Computed values

When NaFe10Co12Bi2 (space group Pmma) is calculated with r2SCAN (remark: the magnetic order is undecided), the net spin moment is 2.02 μB/atom.

We ran HSE06 on BeSe$_{2}$Zn (space group I$\bar{4}$2d) and found that its net spin moment is 0.00 μB/atom.

We ran HSE06 on CaGa$_{3}$LaOS$_{6}$ (space group P2$_{1}$) and found that its net spin moment is 0.00 μB/atom.

We ran r2SCAN on Al$_{3}$CaK$_{3}$Mg$_{5}$P$_{8}$ (space group P1) and found that its net spin moment is 0.00 μB/atom.

When Hf$_{4}$N$_{8}$RbSc$_{2}$Ti (space group R$\bar{3}$m) is calculated with r2SCAN, the net spin moment is 0.00 μB/atom.

When olivine-type lithium iron arsenate is calculated with r2SCAN+U, the net spin moment is 0.00 μB/atom.

We ran r2SCAN on Ga$_{4}$In$_{6}$KO$_{16}$Tl (space group P2/m) and found that its net spin moment is 0.00 μB/atom.

We ran r2SCAN on Cs$_{4}$F$_{9}$KO$_{3}$TiW (space group Pm) and found that its net spin moment is 0.00 μB/atom.